Ge<sub>2</sub>NbSi<sub>2</sub>Ti<sub>3</sub> (Pmm2), +1.6% equibiaxial strain in (001), other strain components zero
functional: PET-MAD-S 1.6 (machine-learned potential)
energy relative to the unstrained cell: 7.947 meV/atom
mean in-plane stress, positive in tension: 4.934 GPa

FeNiPdPt (Pmmm), ε_[001] = -2%, uniaxial
functional: PBE
volume: 13.6 Å³/atom

ordered Mg<sub>0.5</sub>Zn<sub>0.5</sub>S<sub>5</sub> (C2/m)
functional: PBE0@PBE
calculated band gap: 2.55 eV

TiWCN (P3)
functional: PET-OMat-S (machine-learned potential)
formation energy: -0.56 eV/atom

GaNbO<sub>4</sub> (gallium niobate) (P2<sub>1</sub>/c), constrained to the AlNbO<sub>4</sub> lattice
functional: r2SCAN
mean distance to the nearest neighbour: 1.946 Å
mean distance from the Ga site to its 6 nearest neighbours: 1.965 Å

PbTiO3 (Pm-3m), at 20 GPa
functional: r2SCAN
bulk modulus: 277 GPa
experiment: PbTiO3 (P4mm) at ambient pressure: bulk modulus 81.56 GPa

wurtzite cadmium selenide, ε_[0001] = -2%, uniaxial
functional: rev-vdW-DF2
remark: without LO-TO splitting
highest zone-center phonon: 183 cm-1

gamma-MoNi<sub>3</sub>, applied [010]–[001] shear of +2.25%
functional: EAM (force field)
remark: doubtful: it relaxed to a cell whose proportions differ from the given one's by over 8%
energy relative to the unstrained cell: -3.249 meV/atom
shear stress: -2.682 GPa